Computed values

DFT-PBEsol predicts that Li12BiSb3 (space group No. 44) has an electron band mass of 0.27 mₑ.
DFT-r2SCAN gives Pt5P2 (space group No. 15) an average DOS within approximately ±0.4 eV of the Fermi level of 0.400 states/eV per atom.
DFT-PBEsol gives the (010) surface plane of MgY3Ir2RhZn2 (space group No. 38) (12.3 Å slab) a WF of 3.1 eV.
DFT-PBEsol predicts that a neutral Cu self-interstitial in RaCuB2O5 (space group No. 5) (vs. pure elements, 27 atoms/cell) has an E_f of 1.5 eV.
PET-OMat-S (machine-learned potential) predicts that neutral antisite In on the Ga sublattice (site 4 of 4) in In3Ga4AlSb8 (space group No. 6) (vs. pure elements, 32 atoms/cell) has an E_f of 0.1 eV.
DFT-r2SCAN gives a Cd substitutional on Zn in Y3Zn (space group No. 123) (1 out of 8) a unit cell dimension a of 3.588 angstrom, a c-axis length of 8.851 angstrom, a mean distance between the dopant and its 8 nearest neighbours of 3.155 angstrom and a per-atom volume change ΔV/V0 of 0.808 %.
DFT-HSE06 predicts that the (11-20) surface plane of Mo2CoNi2Si4 (space group No. 164) (7.5 Å slab) has an average DOS within approximately ±0.2 eV of the Fermi level of 0.530 states/eV per atom.
DFT-HSE06 gives the (10-10) surface plane of CdZn2Se3 (space group No. 157) (6.1 Å slab) a mean nearest-neighbor separation of 2.449 angstrom, a film thickness measured between the outermost atomic centers of 4.310 angstrom and a shortest nearest-neighbor distance of 2.389 angstrom.
DFT-r2SCAN predicts that N substituting for C (site 3 of 4) in TaSi3C4 (space group P3m1) (1 in 16) has a unit cell dimension a of 3.137 angstrom, a c-axis length of 10.59 angstrom, a mean distance between the dopant and its 4 nearest neighbours of 1.942 angstrom and a per-atom volume change ΔV/V0 of -0.689 %.
DFT-HSE06 predicts that neutral antisite Se on the Te sublattice in LaAgSeTe (space group No. 14) (32 atoms/cell) has an average outward movement of the atoms coordinating the defect site of -0.064 angstrom and a maximum host-atom displacement Δr_max of 0.124 angstrom.
DFT-r2SCAN gives Cu2ZnPbS4 (space group No. 31) an average DOS within approximately ±0.4 eV of the Fermi level of 0.380 states/eV per atom.
DFT-HSE06 predicts that Cu2ZnI4 (space group I-42m) has a formation enthalpy of -0.6 eV per atom.
DFT-PBEsol predicts that Zn3STeSe (space group Cc) has a formation enthalpy of -0.6 eV per atom.
DFT-PBEsol predicts that FrTl2Cl3 (space group No. 139) has an electron band mass of 0.52 mₑ.
HSE12s predicts that the (010) surface of FeBi2SnO6 (space group P21/c) (9.0 Å film) has an ionization potential of 6.2 eV.
AM05 gives an Al substitutional on Ga in InGaO3 II (x_Al = 25%) a computed largest gap near EF of 1.585 eV and a computed HOMO-LUMO gap of 1.585 eV. When undoped InGaO3 (β-Ga2O3 type, C2/m) is measured, the band gap is 3.3 eV (approximate).